Simulation summary

formula  symmetry  functional  principal component of the electric field gradient at the zinc site [×10²¹ V/m²]  Zn quadrupolar asymmetry parameter ηQ  magnitude of the Zn quadrupole coupling constant [MHz]  highest nuclear quadrupole resonance frequency of zinc [MHz]  principal component of the electric field gradient at the arsenic site [×10²¹ V/m²]  As quadrupolar asymmetry parameter ηQ
rhombohedral KCd2Zn2As2P  R-3m  DFT (r2SCAN)  12.2  0.00  36.1  10.8  2.00  0.00